Computed values

| crystal | space group | system | method | remark | result |
|---|---|---|---|---|---|
| ScCu6Si2 | P4/mmm | - | LDA | - | density of states within about 0.4 eV of the Fermi energy 0.342 states/eV per atom |
| NdAl2Ge2(11-20) surface | P-3m1 | slab thickness = 4.2 Å | PBEsol | - | spin polarization near EF 77.29 %; maximum site-projected spin moment 3.401 Bohr magnetons |
| Sc4IrNi2Cu | R-3m | - | r2SCAN | - | a 4.503 angstrom; lattice constant c 22.17 angstrom |
| Mg4GaSn5(101) surface | P4/mmm | slab thickness = 9.9 Å | r2SCAN | - | WF 3.80 eV |
| CsLiCd3O4(010) surface | Cm | slab thickness = 5.6 Å | TM | doubtful: it includes the strain energy of another functional's geometry | surface energy γ 0.87 J m⁻² |
| ordered In0.5Al0.5P0.25Sb0.25As0.5 | Cmm2 | - | r2SCAN | - | bulk elastic modulus 64 GPa |
| Ba3LaO4 | I4/mmm | (100) surface, 8.0 Å film | r2SCAN+D4 | - | WF 2.55 eV |
| Zr2Ta4C5Si | Pm | Nb replacing Ta (Nb_Ta) (6-fold site), site fraction 1/8 | r2SCAN+SOC | doubtful: it includes the strain energy of another functional's geometry | substitution energy E_sub 0.06 eV |
| K2CN2(100) surface | C2/m | slab thickness = 8.1 Å | HSE06 | - | avg. NN distance rNN 1.850 angstrom; separation of the film's two opposite outermost atomic planes 7.472 angstrom; shortest interatomic distance 1.229 angstrom |
| ordered Ge0.1875Si0.8125 | C2 | neutral Si vacancy (V_Si) (site 4 of 7), Ge-rich environment, 48 atoms per supercell | r2SCAN | - | formation energy 4.03 eV |
| titanite-type CaGe2O5 | C2/c | Zn substituting for Ge (6-fold site), 1 in 8 | r2SCAN+D3(BJ)-ATM | - | substitution energy E_sub 4.65 eV |
| Hf2Pt2AlSb | I-42d | - | r2SCAN+D3(BJ) | - | CBM effective mass 0.74 m_0 |
| MoAl2 | Cmcm | - | PBEsol | - | density of states within about 0.4 eV of the Fermi energy 0.304 states/eV per atom |
| V5Ru2(100) surface | C2/m | slab thickness = 13.9 Å | PBEsol | - | WF 4.03 eV |
| ordered Ga0.75Al0.25P | I-42m | Ge replacing Ga (Ge_Ga) (site 2 of 2), site fraction 1/15 | WC | - | calculated maximum bandgap in the neighbourhood of the Fermi energy 1.362 eV; calculated energy separation between the highest filled and lowest empty states 0.000 eV |
| ordered K0.5Na0.5C | Pnma | - | PBEsol | - | bulk elastic modulus 28 GPa |
| Ca2Pd3Si | R-3m | neutral Ca-on-Pd antisite (Ca_Pd), 24-atom simulation cell, with respect to the elemental phases | HSE06 | doubtful: it includes the strain energy of another functional's geometry | formation energy 3.06 eV |
| Y2Pd3RhGe4 | C222 | Au replacing Pd (Au_Pd) (4-fold site), site fraction 1/9 | rev-vdW-DF2 | - | density of states within about 0.4 eV of the Fermi energy 0.511 states/eV per atom |
| Y4C5 | Pbam | - | HSE06 | - | density of states within about 0.4 eV of the Fermi energy 0.274 states/eV per atom |
| Cd2ZnHg3S5Te | P1 | - | LDA | - | calculated Eg 0.26 eV |
| Ca2BiSb(11-20) surface | R3m | slab thickness = 9.8 Å | PET-OMat-S (machine-learned potential) | - | surface energy γ 0.60 J m⁻² |
| Na3NbS2Se2 | Fmm2 | neutral Nb-on-Na antisite (Nb_Na) (14-fold site), 32-atom simulation cell, with respect to the elemental phases | HSE06 | - | formation energy 2.78 eV |
| Rh2Ga2Ge | P-3m1 | neutral Rh-on-Ge antisite (Rh_Ge), 30-atom host supercell | HISS | - | density of states within about 0.4 eV of the Fermi energy 0.348 states/eV per atom |
| Cd2Sn2P3As | C2 | - | r2SCAN+rVV10 | - | direction-averaged hole mass mh (harmonic mean) 0.119 m_0 |